With r²SCAN, we obtain for MnSiB (Pnma) a formation energy of -0.18 eV/atom.
Calculations on monoclinic NbLiI2Br4 (No. 5) with HSEsol yield a formation energy of -0.99 eV/atom.
With r2SCAN+U, we obtain for orthorhombic MnHgO3 (No. 62) a formation energy of -1.16 eV/atom.
With r²SCAN, we obtain for cubic InCeCs2Cl6 (No. 225) a formation energy of -2.18 eV/atom.
Calculations on hexagonal GaFeMn3Se6 (No. 173) with r²SCAN yield a formation energy of -0.72 eV/atom.
With r2SCAN+U, we obtain for tetragonal TiRbF5 (No. 123) a formation energy of -3.54 eV/atom.
With PBEsol, we obtain for trigonal NiAg2O2 (No. 164) a formation energy of -0.51 eV/atom.
Calculations on orthorhombic Ga2Ru2Ca3Si4 (No. 71) with r²SCAN yield a formation energy of -0.64 eV/atom.
With r²SCAN, we obtain for cubic VTiN2 (No. 227) a formation energy of -1.61 eV/atom.
Calculations on triclinic MnRb3O3 (No. 2) with r²SCAN yield a formation energy of -1.66 eV/atom.
With r2SCAN+rVV10, we obtain for monoclinic Ba(OH)2·H2O (No. 8) a formation energy of -1.61 eV/atom. Experiment gives Ba(OH)2(H2O) (phase not stated) a formation enthalpy of -299 kcal/mol (298 K).
Calculations on cubic Pb3Eu (No. 221) with r²SCAN yield a formation energy of -0.49 eV/atom. Experiment gives it a formation enthalpy of -41.94 kcal/mol (AuCu3 type, 298 K, DTA).
Calculations on hexagonal LuLiTe2 (No. 186) with r2SCAN+rVV10 yield a formation energy of -1.46 eV/atom.
With r²SCAN, we obtain for orthorhombic ZrSr2O4 (No. 64) a formation energy of -3.40 eV/atom.
With PBE, we obtain for rhombohedral Mg2Li15Ge2 (No. 166) a formation energy of -0.16 eV/atom.
Calculations on rhombohedral Y3Pb4F17 (No. 148) with r2SCANh yield a formation energy of -3.57 eV/atom.
Calculations on Er3V2B10 (P6/mmm) with PBE yield a formation energy of -0.68 eV/atom.
Calculations on orthorhombic FeScO4H2 (No. 43) with r²SCAN yield a formation energy of -2.09 eV/atom.
Calculations on rhombohedral TiPtMn2O6 (No. 146) with r2SCAN+U yield a formation energy of -1.99 eV/atom.
With r2SCAN+U, we obtain for tetragonal Mn2TlF6 (No. 119) a formation energy of -2.67 eV/atom.
With r2SCAN+rVV10, we obtain for rhombohedral NiBO3 (No. 167) a formation energy of -1.82 eV/atom.
Calculations on tetragonal NiMn2Na3P3 (No. 129) with r²SCAN yield a formation energy of -0.64 eV/atom.
Calculations on HgO (P63/mcm) with r2SCAN+rVV10 yield a formation energy of -0.27 eV/atom. Experimentally, HgO (red, orthorhombic, Pnma) has a formation enthalpy of -90.7 kJ/mol (298 K).
With r2SCAN+U, we obtain for monoclinic CoSrCs2O4 (No. 11) a formation energy of -1.80 eV/atom.